Computed values

Hg3Te2Cl2 in I213 by r2SCAN+rVV10 -> formation energy -0.55 eV/atom
YTiO$_3$I in C2/m, #12 by HSE06 -> theoretical least direct gap 3.05 eV
sodium lanthanum sulfide in I4$_1$/amd, #141 by r2SCAN -> volume 25.6 Å³/atom
chalcopyrite copper indium telluride by r2SCAN+rVV10 -> magnetic moment 0.00 μB/atom